Calculated properties

According to HSE06 hybrid DFT, Cu2In3Si2 (space group C2/m) (remark: doubtful: it relaxed to a cell whose proportions differ from the given one's by over 8%) has a V/N of 18.9 Å³ per atom.
According to SCAN+rVV10, Cr2BiTe6 (space group P-31m) has a net spin moment of 0.53 Bohr magnetons per atom.
At the DFT (PBEsol) level, BaPbMnO4 (space group I4mm) (remark: doubtful: it relaxed to a cell whose proportions differ from the given one's by over 8%) shows a heat of formation of -1.92 eV atom⁻¹.
According to DFT (PBEsol), Hf3V2In3 (space group Immm) has a heat of formation of -0.02 eV atom⁻¹.
According to HSE06+D3(BJ), C15H26O3S (space group P1) (at 1 GPa) (remark: doubtful: the cell may not be fully relaxed) has a computed minimum direct band gap of 5.822 eV and a directionally averaged hole effective mass (harmonic mean) of 3.809 m_e.
According to r2SCAN meta-GGA, Y2GeC (space group P63/mmc) has a heat of formation of -0.63 eV atom⁻¹.
At the DFT (PBEsol) level, Ag2ZnGeSe2Te2 (space group P1) shows a density ρ of 5.850 g/cm3, an avg. NN distance rNN of 2.508 angstrom, a cell parameter a of 7.375 angstrom, a lattice parameter b of 7.414 angstrom, a c lattice constant of 8.455 angstrom and a Zn-site bond length averaged over the 3 nearest neighbours of 2.507 angstrom.
According to r²SCAN+D3(BJ), C2H6Zn (space group P21/c) (under 1 GPa pressure) has a cell parameter a of 6.654 angstrom, a lattice parameter b of 6.877 angstrom, a c lattice constant of 7.621 angstrom, a density ρ of 2.071 g/cm3, an avg. NN distance rNN of 1.184 angstrom and a shortest center-to-vertex distance in the Zn coordination polyhedron of 1.925 angstrom.
At the SCAN level, Mg2Pb2S2TeSe (space group Pm) (remark: doubtful: it includes the strain energy of another functional's geometry) shows a heat of formation of -0.90 eV atom⁻¹.
According to N12, SrZnBiF (space group P4/nmm) (ε_biax = +1% in the (001) plane) has a strain energy Es of 0.941 meV atom⁻¹ and a mean in-plane normal stress in the tension-positive convention of 0.800 GPa.
According to r2SCAN meta-GGA, SnGe2SiSe8 (space group P-4) (biaxially strained by +1% in the (100) plane, cell otherwise fixed) has a strain energy Es of 0.877 meV atom⁻¹ and a mean in-plane normal stress in the tension-positive convention of 0.534 GPa.
At the SevenNet-0 (machine-learned potential) level, CaTiF5 (space group C2/c) shows a heat of formation of -3.55 eV atom⁻¹.
At the HSEsol level, C18H12N2Te2 (space group C2) shows a computed minimum direct band gap of 3.174 eV and a directionally averaged hole effective mass (harmonic mean) of 2.382 m_e.
At the WC level, Y3ScO6 (space group R-3) shows an electron effective mass m* of 0.54 m_e.
At the HSE06 hybrid DFT level, TiTe3 (space group P4/mmm) (ε_biax = +2% in the (110) plane) shows a net spin moment of 0.43 Bohr magnetons per atom.
At the PET-OMat-S (machine-learned potential) level, LuMn2Sn2 (space group I4/mmm) (remark: not the ground state; without LO-TO splitting) shows a highest optical phonon frequency at Γ of 238 1/cm.